Simulation summary

| compound | symmetry | theory | remark | volume [Å^3/atom] |
|---|---|---|---|---|
| GeSe2 | No. 166 | HSE06+D3(BJ) | doubtful: it relaxed to a cell whose proportions differ from the given one's by over 8% | 22 |
| RuV2 | No. 164 | optB88-vdW | - | 13 |